Calculated properties

Formula & Space group & System & Method & Remark & Result \\
\hline
Au₆Ba₂Ge₃ & P31m & neutral missing germanium atom, 33-atom cell & r2SCAN & - & mean outward NN displacement Δr around the defect -0.100 angstrom; displacement d_max of the most displaced host atom 1.621 angstrom \\
CoRhP & P4/nmm & (101)-oriented surface, 9.0 Å film & PBEsol & - & average DOS within approximately ±0.2 eV of the Fermi level 0.976 states/eV per atom; spin polarization near the Fermi level -12.19 %; highest spin magnetic moment among all atomic sites 0.761 Bohr magnetons \\
NbHf₄C₅ & I4/m & (100)-oriented surface, 14.5 Å film & mBEEF & - & work function Φ 3.68 eV \\
MoW₅ & P4/mmm & (110)-oriented surface, 8.9 Å film & PBEsol & - & calculated bandgap 0.00 eV \\
MoMnAs & F-43m & (110) surface, 5.9 Å film & r2SCAN & doubtful & surface energy γ 1.86 J/m^2 \\
Cu₃Si & P6₃/mmc & (0001)-oriented surface, 4.1 Å film & r2SCAN & doubtful & average DOS within approximately ±0.2 eV of the Fermi level 0.408 states/eV per atom \\
ZnFrAs & P6₃/mmc & neutral lithium interstitial, 24-atom cell, from the pure elements & rMS-RPBEl & doubtful: it includes the strain energy of another functional's geometry & ΔEf 1.57 eV \\
NbHf₂TiC₄ & P2/m & neutral hafnium-on-niobium antisite defect, 32-atom cell & r2SCAN & - & mean outward NN displacement Δr around the defect 0.028 angstrom; displacement d_max of the most displaced host atom 0.030 angstrom \\
ordered Ba₀.₇₅Sr₀.₂₅Se₀.₇₅Te₀.₂₅ & Pmmm & - & AM05 & - & calculated bandgap 1.73 eV \\
AlCd₂AgO₄ & I4̄2m & (100)-oriented surface, 12.6 Å film & r2SCAN & - & calculated smallest direct gap 0.472 eV \\
hcp Ru & - & substitutional vanadium, 4.17% V & r2SCAN & - & a 2.703 angstrom; c lattice constant 4.260 angstrom; ⟨d⟩ from the doped site to its 12 NNs 2.662 angstrom; relative change in mean atomic volume -0.104 % \\
V6RhPt & Pm-3 & Pd substituting for Rh, 1 in 4 & PBEsol & - & average DOS within approximately ±0.4 eV of the Fermi level 1.160 states/eV per atom \\